m-HfO$_2$, Ag on the Hf site (Ag$_{\mathrm{Hf}}$), total spin moment of 1 μB in the 0 charge state and 0 μB in the -1 charge state; HSE06 + one-dimensional multiphonon theory (remark: one charge is never the lowest (negative U); the host also self-traps holes; from an extrapolated curve; other routes probably dominate; such values missed their lab check badly, and real capture can be far faster); direct multiphonon capture cross-section at 300 K (hole capture at charge -1) 9.4e-15 cm²; direct multiphonon capture cross-section at 150 K (hole capture at charge -1) 2.2e-14 cm²; direct multiphonon capture cross-section at 450 K (hole capture at charge -1) 5.5e-15 cm²; direct multiphonon capture coefficient at 300 K (hole capture at charge -1) 6.2e-08 cm³/s; activation energy of the capture cross-section near 300 K (hole capture at charge -1) -0.03 eV
β-Si3N4 [P63/m], N on Si's site, net spin 1 μB at charge 0 and 0 μB at charge -1, in a metastable form at charge -1; r²SCAN + one-dimensional multiphonon theory with HSE06 coupling (remark: from an extrapolated curve; other routes probably dominate; depends on where the coupling is taken; such values missed their lab check badly, and real capture can be far faster); direct multiphonon capture cross-section at 300 K (hole capture at charge -1) 1.2e-16 cm²
4H-SiC, interstitial B atom (B$_{\mathrm{i}}$), total spin moment of 1 μB in the 0 charge state and 0 μB in the -1 charge state; HSE06 + one-dimensional multiphonon theory (remark: one charge is never the lowest (negative U); such values missed their lab check badly, and real capture can be far faster); direct multiphonon capture cross-section at 300 K (electron capture at charge 0) 9.8e-15 cm²; direct multiphonon capture cross-section at 150 K (electron capture at charge 0) 1.6e-14 cm²; direct multiphonon capture cross-section at 450 K (electron capture at charge 0) 6.9e-15 cm²; direct multiphonon capture coefficient at 300 K (electron capture at charge 0) 1.9e-07 cm³/s; activation energy of the capture cross-section near 300 K (electron capture at charge 0) -0.02 eV
GaN, interstitial Pt atom (Pt$_{\mathrm{i}}$), total spin moment of 1 μB in the +1 charge state and 0 μB in the 0 charge state; r²SCAN + one-dimensional multiphonon theory with HSE06 coupling (remark: other routes probably dominate; depends on where the coupling is taken; such values missed their lab check badly, and real capture can be far faster); direct multiphonon capture cross-section at 300 K (electron capture at charge +1) 1.4e-22 cm²
InGaZnO$_4$ [#10], N on the O site next to an O vacancy (N$_{\mathrm{O}}$–V$_{\mathrm{O}}$), cation-ordered structure, O site coordinated by 2 Ga + 2 Zn (mean distance 1.99 Å) and O site coordinated by 2 Ga + 2 Zn (mean distance 1.99 Å), total magnetic moment 1 μB for q = +2 and 0 μB for q = +1, metastable configuration at q = +2; DD-r²SCAN + one-dimensional multiphonon theory with HSE06 coupling (remark: the pair isn't bound at some charges; such values missed their lab check badly, and real capture can be far faster); direct multiphonon capture cross-section at 300 K (hole capture at charge +1) 2.7e-18 cm²
Si, single vacancy (V$_{\mathrm{Si}}$), total spin moment of 1 μB in the -1 charge state and 0 μB in the -2 charge state; HISS + one-dimensional multiphonon theory with HSE06 coupling (remark: the spin is unsure; one vibration describes it poorly; such values missed their lab check badly, and real capture can be far faster); direct multiphonon capture cross-section at 300 K (electron capture at charge -1) 3.1e-18 cm²
α-quartz SiO$_2$, Br on the O site (Br$_{\mathrm{O}}$), total spin moment of 0 μB in the +1 charge state and 1 μB in the 0 charge state; r²SCAN + one-dimensional multiphonon theory with HSE06 coupling (remark: one vibration describes it poorly; from an extrapolated curve; other routes probably dominate; near or past the s-wave limit, so it only shows fast capture; such values missed their lab check badly, and real capture can be far faster); direct multiphonon capture cross-section at 300 K (electron capture at charge +1) 4.8e-18 cm²
beta-Ga$_2$O$_3$, Ni on the Ga site (Ni$_{\mathrm{Ga}}$), Ga site in a shell of 6 O, mean radius 2.00 Å, charge states +1 and 0 with net moments of 0 μB and 1 μB respectively; HSE06 + one-dimensional multiphonon theory (remark: the host also self-traps holes; such values missed their lab check badly, and real capture can be far faster); direct multiphonon capture cross-section at 300 K (hole capture at charge 0) 1.3e-15 cm²; direct multiphonon capture cross-section at 150 K (hole capture at charge 0) 2e-15 cm²; direct multiphonon capture cross-section at 450 K (hole capture at charge 0) 9.3e-16 cm²; direct multiphonon capture coefficient at 300 K (hole capture at charge 0) 7.7e-09 cm³/s; activation energy of the capture cross-section near 300 K (hole capture at charge 0) -0.02 eV
monoclinic ZrO$_2$, Te on the O site (Te$_{\mathrm{O}}$), O site in a shell of 3 Zr, mean radius 2.09 Å, charge states +1 and 0 with net moments of 1 μB and 0 μB respectively; DD-r²SCAN + one-dimensional multiphonon theory with HSE06 coupling (remark: it has rearranged away from the named sites; one charge is never the lowest (negative U); other routes probably dominate; such values missed their lab check badly, and real capture can be far faster); direct multiphonon capture cross-section at 300 K (electron capture at charge +1) 1.5e-21 cm²